First-principles data

monoclinic hafnium dioxide (P2$_1$/c), arsenic incorporated on the oxygen sublattice, charge +2, spin 1/2, on the O site with 3 Hf at a mean 2.08 Å, about C1 symmetry, nucleus: Hf with 6 O at 2.04 to 2.19 Å and 1 As at 2.56 Å, 2.56 Å from the atom with the most spin by r2SCAN on HSE06 geometries (remark: this charge is never the stable one; the isotropic part lacks core polarization) -> Hf-177 isotropic HFCC 15.5 MHz, ¹⁷⁷Hf anisotropic hyperfine parameter b (A∥ = a + 2b) 4.97 MHz